Simulation summary

## CaPb₄S₅ (space group Immm, orthorhombic), neutral Ca_Pb defect (site 2 of 2), periodic cell with 30 atoms
DFT (r2SCAN) results
mean radial shift ⟨Δr⟩ of the defect's first neighbours (negative if inward): -0.087 Å
maximum host-atom displacement: 0.107 Å

## Ti₆Ni₂N (space group C2/m, monoclinic), (100) surface, slab thickness = 5.0 Å
DFT (r2SCAN) results
D(E) averaged from about 0.2 eV below to about 0.2 eV above EF: 1.509 states/eV per atom

## B2 BeCu
DFT-LDA results
remark: doubtful: it includes the strain energy of another functional's geometry
E_f: -0.13 eV atom⁻¹

## WHfTeS₃ (space group Cm, monoclinic)
rVV10 results
mean atomic volume: 22.9 Å³ per atom

## uranium(IV) oxysulfide (space group P4/nmm, tetragonal), (100) surface, slab thickness = 7.5 Å
DFT (PBEsol) results
mean nearest-neighbour distance: 2.359 Å
geometric slab thickness excluding atomic radii: 5.910 Å
shortest interatomic distance: 2.117 Å

## Ba3OS2 (space group P-3m1), neutral O interstitial, 24-atom cell, from the pure elements
SevenNet-0 (machine-learned potential) results
formation energy: -0.68 eV

## MnCoB2 (space group Pmc21), (010) surface, 7.9 Å film
hybrid DFT (HSE06) results
remark: doubtful: the cells may be in different spin or electronic states, so their differences needn't come from the stated change
work function: 4.10 eV

## V6CrOsRu4 (space group Immm)
PET-OMat-S (machine-learned potential) results
bulk elastic modulus: 242 GPa

## Nb₅Mo₄ (space group P-3m1, trigonal), (10-10) surface, slab thickness = 7.8 Å
hybrid DFT (HSE06) results
work function: 3.75 eV

## Sc₂SbS (space group R3m, rhombohedral), (11-20) surface, slab thickness = 3.7 Å
PET-OMAD-S (machine-learned potential) results
E_surf: 0.93 J/m²

## MgLa₂HfO₆ (space group R-3, rhombohedral), (11-20) surface, slab thickness = 5.7 Å
hybrid DFT (HSE06) results
remark: doubtful: the reference from which the result counts may be unsound
E_surf: 1.02 J/m²

## CaMg₅Cu₂ (space group Immm, orthorhombic)
DFT (PBEsol) results
elastic Debye temperature θD: 318.8 K

## Ti₅ZnSb₂ (space group I4/mcm, tetragonal)
DFT (r2SCAN) results
D(E) averaged from about 0.4 eV below to about 0.4 eV above EF: 0.896 states/eV per atom

## Pd₃AgCu₂ (space group P4/mmm, tetragonal), neutral Vac_Cu defect, periodic cell with 24 atoms
r²SCAN+D3(BJ) results
remark: doubtful
D(E) averaged from about 0.4 eV below to about 0.4 eV above EF: 1.113 states/eV per atom

## MgLa₂Pd₃As₄ (space group C222, orthorhombic), Zn_Pd defect (4-fold site), 1-in-9 replacement
vdW-DF2 results
D(E) averaged from about 0.4 eV below to about 0.4 eV above EF: 0.329 states/eV per atom

## KAg₂SbSe₄ (space group I-42m, tetragonal)
PET-OMAD-S (machine-learned potential) results
remark: without LO-TO splitting
maximum zone-center phonon frequency (no LO-TO splitting): 235 cm-1

## MgYAl (space group P-62m, hexagonal), (10-10) surface, slab thickness = 6.3 Å
HSE12s results
work function: 2.87 eV

## CaPdRuGe₂ (space group I-4m2, tetragonal), In_Pd defect, 1-in-5 replacement
BLYP results
D(E) averaged from about 0.4 eV below to about 0.4 eV above EF: 0.512 states/eV per atom

## Ca₃Mg₂Al (space group P4/mmm, tetragonal)
DFT (PBEsol) results
mean atomic volume: 28.2 Å³ per atom

## Ti₂Mo₂Ru (space group I4/mmm, tetragonal)
WC results
remark: doubtful: it includes the strain energy of another functional's geometry
E_f: -0.44 eV atom⁻¹

## Co8BC3 (space group C2/m)
DFT (r2SCAN) results
elastic Debye temperature θD: 512.7 K

## Ir8SiO15 (space group P1), far pair
DFT (r2SCAN) results
remark: doubtful: it includes the strain energy of another functional's geometry
pair interaction energy (negative = attractive): -0.441 eV

## Cu₂Ag₂TiTe₄ (space group C2, monoclinic)
revPBE0 results
remark: doubtful: it includes the strain energy of another functional's geometry
mixing energy relative to Cu₄TiTe₄ and Ag₄TiTe₄ in the I-42m structure: 2.580 meV atom⁻¹

## 2H-MoSe2 (space group P63/mmc), Zr substituting for Mo, 1 in 8
DFT-LDA results
remark: doubtful: it includes the strain energy of another functional's geometry
energy of substitution: -0.40 eV